- thermal ALD of Mo on Mo(110) from MoO2Cl2, then HCOOH, doses: 10 Pa for 2 s then 100 Pa for 10 s, with 5 s purges: a mean-field microkinetic model on r2SCAN+rVV10//rev-vdW-DF2 (worse than guessing on published processes) (remark: this model missed its lab check; saturation is unsure, as dense layers rebuild the surface; self-limited growth) net growth per cycle of molybdenum at a deposition temperature of 100 °C 1.4 atoms/nm²